pristine cobalt (0001) substrate, surface Co atom (bonded to 9 Co, and to S of the adsorbate; level with the adsorbate-free surface's top heavy atom) beside reacted thiophene (rearranged), at a coverage of 1.19/nm² by RPBE ΔSCF on r2SCAN+rVV10 geometries (remark: its lab check passed, but had no case like this; other products may be lower; about the mean of a spin-split line) => core-level Co 2p3/2 binding-energy shift (relative to the substrate's own line) -0.05 eV
adsorbate-free (111) surface of CoSi$_2$ with Si/Co/Si as its top three atomic layers, surface Co atom (bonded to 7 Si, and to Si of the adsorbate; 0.4 Å below the adsorbate-free surface's top heavy atom) beside reacted SiH3(NiPr2) (split into C6H16NSi (on Co and Si) and H (on Co and Si)), at a coverage of 0.91/nm² by r2SCAN ΔSCF on r2SCAN+rVV10 geometries (remark: its lab check passed, but had no case like this; other products may be lower) => core-level Co 2p3/2 binding-energy shift (relative to the substrate's own line) 0.14 eV, initial-state part of the Co 2p3/2 shift (relative to the substrate's own line) 0.22 eV, final-state (screening) part of the Co 2p3/2 shift (relative to the substrate's own line) -0.08 eV